Computed values

Sr2Ag2Pd2ZnGe3 (space group P2), 2 + 2 superlattice by GGA-PBEsol => electronic DOS in a window of about ±0.4 eV centered on the Fermi energy 0.456 states/eV per atom
Ti4MnCr (space group Cmmm), 1 + 1 superlattice by r²SCAN => electronic DOS in a window of about ±0.4 eV centered on the Fermi energy 1.392 states/eV per atom
VIr₂ (space group C2/m) by r²SCAN => formation energy from the elements -0.45 eV/atom
SrCaO₂ (space group P3̄m1), 3 + 3 superlattice by r²SCAN => mean atomic volume 15.5 Å3/atom
U₂SOTe₂ (space group P4̄m2), 1 + 1 superlattice by GGA-PBEsol => electronic DOS in a window of about ±0.4 eV centered on the Fermi energy 1.880 states/eV per atom, spin polarization near the Fermi level 93.03 %, highest spin magnetic moment among all atomic sites 2.013 μB
LaBrClI (space group Pm), 3 + 3 superlattice by HSE06 => hole effective mass (harmonic mean over directions) 1.344 m₀
Sc₄AuCuAgCd (space group R3̄m), 2 + 2 superlattice by r2SCAN+D3(BJ) => formation energy from the elements -0.45 eV/atom
TiAg3 (space group Pmmn) by MS0 (remark: doubtful: it includes the strain energy of another functional's geometry) => formation energy from the elements -0.01 eV/atom